{"compound": "In2N4ScY", "space_group": "P4mm", "system": "(110) facet, slab thickness = 11.7 Å", "method": "PBEsol", "electron affinity [eV]": 3.2}
{"compound": "cubic dititanium carbide", "system": "P replacing C, doped with 12.5% phosphorus", "method": "r2SCAN+D3(BJ)-ATM", "DOS within ~0.4 eV of EF [states/eV per atom]": 0.577}
{"compound": "C5Nb2Ta2", "space_group": "Cm", "method": "PET-OMat-S (machine-learned potential)", "ΔHf [eV/atom]": -0.1}
{"compound": "AlAsIn3N3", "space_group": "Pm", "system": "C replacing As, substituted fraction x = 1/4", "method": "r2SCAN", "remark": "doubtful: the cells may differ in a second way, such as a distortion that only some of them made, so their differences needn't come from the stated change", "a-axis lattice constant [Å]": 5.774, "unit-cell edge length b [Å]": 3.472, "unit-cell parameter c [Å]": 6.390, "average distance from the impurity site to the 4 nearest atoms [Å]": 2.144, "relative change in mean atomic volume [%]": -8.732}
{"compound": "As3La2Ni4Sb", "space_group": "P-4m2", "system": "Ga replacing Sb, substituted fraction x = 1/4", "method": "PBEsol", "energy of substitution [eV]": -0.3}
{"compound": "CsIrS2", "space_group": "P63/mmc", "method": "PBEsol", "ΔHf [eV/atom]": -0.7}
{"compound": "BeCdP4Si2", "space_group": "Ama2", "method": "r2SCAN", "mass per unit volume [g/cm³]": 3.253, "average nearest-neighbor distance [Å]": 2.224, "a-axis lattice constant [Å]": 7.464, "unit-cell edge length b [Å]": 7.626, "unit-cell parameter c [Å]": 10.81, "average distance from Cd to its 4 nearest neighbors [Å]": 2.447}
{"compound": "In2NZr4", "space_group": "I41/amd", "system": "Hf replacing Zr (14-fold site), substituted fraction x = 1/16", "method": "r2SCAN+SOC", "DOS within ~0.4 eV of EF [states/eV per atom]": 0.571}
{"compound": "Al2InSb3", "space_group": "Imm2", "method": "TPSS", "theoretical band gap [eV]": 1.0}
{"compound": "LaO3", "space_group": "Cmcm", "system": "(001) facet, slab thickness = 10.4 Å", "method": "HSE06", "theoretical band gap [eV]": 0.0}
{"compound": "AlCrMnTi", "space_group": "F-43m", "system": "(110) facet, slab thickness = 8.4 Å", "method": "r2SCAN", "remark": "doubtful", "E_surf [J/m2]": 2.0}
{"compound": "Cd3HgSe4", "space_group": "Pm", "system": "In replacing Cd (site 1 of 3), substituted fraction x = 1/12", "method": "r2SCAN", "a-axis lattice constant [Å]": 7.063, "unit-cell edge length b [Å]": 4.388, "unit-cell parameter c [Å]": 7.574, "average distance from the impurity site to the 4 nearest atoms [Å]": 2.657, "relative change in mean atomic volume [%]": 1.035}